PW91 run on scandium silver titanium nitride Sc₂AgTiN₄ [P-6m2], neutral titanium-on-silver antisite defect, 32-atom supercell, referenced to the pure elements (remark: doubtful: it includes the strain energy of another functional's geometry) finished: ΔE_f = -7.4 eV
SevenNet-l3i5 (machine-learned potential) run on silver gallium tin oxide AgGaSn₂O₆ [R3], neutral gallium-on-silver antisite defect, 40-atom supercell, referenced to the pure elements finished: ΔE_f = -1.6 eV
PET-OMat-S (machine-learned potential) run on zirconium titanium nitride Zr₃TiN₄ [Pm-3m], neutral nitrogen vacancy (next to 2 Ti and 4 Zr), 32-atom supercell, referenced to the pure elements finished: ΔE_f = 3.0 eV
optB88-vdW run on tungsten phosphide WP [I4₁md], neutral phosphorus vacancy, 36-atom supercell, W-rich conditions (remark: doubtful: it includes the strain energy of another functional's geometry) finished: ΔE_f = 1.1 eV
DFT-r2SCAN run on Ga2AsBi [R3m], neutral Ga vacancy (next to 1 As and 3 Bi), 28-atom cell, from the pure elements (remark: doubtful: it includes the strain energy of another functional's geometry) finished: ΔE_f = 0.5 eV
PET-MAD-S 1.6+D3(BJ) (machine-learned potential) run on Sb₂SeTe₂ [P1], neutral selenium vacancy (site 2 of 3), 30-atom supercell, referenced to the pure elements finished: ΔE_f = 1.7 eV
DFT-PBE run on fcc Ag, neutral interstitial silver, 27-atom supercell, referenced to the pure elements (remark: doubtful) finished: ΔE_f = 4.2 eV
SevenNet-l3i5 (machine-learned potential) run on bcc Li, neutral vacancy, 54-atom supercell, referenced to the pure elements finished: ΔE_f = 0.4 eV [expt.: Li (bcc, Im-3m): vacancy formation energy = 0.48 eV]